r2SCAN+rVV10 gives Rb2CeCl4F2 [C2/m] an electric field gradient Vzz at Cl of 3.71 ×10²¹ V/m², a Cl quadrupolar asymmetry parameter ηQ of 0.83, an absolute value of the nuclear quadrupole coupling constant of chlorine of 7.34 MHz, a highest Cl NQR frequency of 4.07 MHz, an electric field gradient Vzz at F of 2.62 ×10²¹ V/m² and a F quadrupolar asymmetry parameter ηQ of 0.41. r2SCAN+U gives Ba3CuRu2O9 [C2/m] an energy above the ground-state hull of 14 meV/atom and a ρ_calc of 6.94 g/cm3. r2SCAN gives Sr5Si2N6 [C2/m] a K/μ of 2.38, a longitudinal wave velocity of 5.48 km s⁻¹, a sound velocity vT (shear mode) of 2.84 km s⁻¹, a Debye sound velocity vD of 3.18 km s⁻¹, a T_Debye of 372 K and an amorphous limit of the lattice thermal conductivity of 0.96 W/mK. r2SCAN gives BaSiB2Se6 [P1] a B–Se nearest-neighbor distance of 2.04 Å, a Si–Se nearest-neighbor distance of 2.26 Å and a Ba–Se nearest-neighbor distance of 3.44 Å.